DFT results

At the PBE level, As_Si (site 3 of 5) in W₄GeSi₇ [Amm2, orthorhombic] (1 out of 14) shows a lattice parameter a of 3.256 Å, a b of 6.515 Å, a c lattice constant of 15.91 Å, a mean distance between the dopant and its 10 nearest neighbours of 2.693 Å and a volume change per atom of 1.041 %. At the rev-vdW-DF2 level, Mg_Sc in Ge₂Sc₂Te₅ [P-3m1, trigonal] (1 out of 8) shows a lattice parameter a of 4.167 Å, a c lattice constant of 17.07 Å, a mean distance between the dopant and its 6 nearest neighbours of 3.028 Å and a volume change per atom of -0.045 %. According to PBE, Pt_Au in AuGa [Pnma, orthorhombic] (doped with 25% platinum) has a lattice parameter a of 6.123 Å, a b of 3.621 Å, a c lattice constant of 6.451 Å, a mean distance between the dopant and its 10 nearest neighbours of 2.807 Å and a volume change per atom of -3.520 %. According to PBEsol, CdSnO₃ [C2/m, monoclinic] has a lattice parameter a of 11.93 Å, a b of 3.249 Å, a c lattice constant of 7.329 Å, a density of 6.808 g/cm³, a mean distance to the closest neighbouring atom of 2.055 Å and a β (conventional cell) of 106.5 degrees. Experiment gives CdSnO3 (perovskite type, Pnma) a density of 7.615 g/cm³ (X-ray cell volume). At the PBE level, MgZnO2 [Amm2] shows a lattice parameter a of 4.296 Å, a b of 4.297 Å and a c lattice constant of 12.88 Å. According to PBEsol, Ge_Al (site 2 of 2) in YSc₂AlN₄ [C2, monoclinic] (doped with 25% germanium) has a lattice parameter a of 6.311 Å, a b of 12.65 Å, a c lattice constant of 5.537 Å, a mean distance between the dopant and its 6 nearest neighbours of 2.172 Å and a volume change per atom of 0.010 %. According to PBEsol, Ti₄Co₇Ge₆ [Im-3m, cubic] has a lattice parameter a of 7.560 Å. At the PBE+D3(BJ) level, Sn_Al (site 4 of 4) in Al₄TeSe₂S [P3m1, trigonal] (doped with 25% tin, biaxially strained by +0.75% in the ordered crystal's own (0001) plane) shows a lattice parameter a of 3.799 Å, a c lattice constant of 16.33 Å, a mean distance between the dopant and its 4 nearest neighbours of 2.695 Å and a volume change per atom of 0.525 %.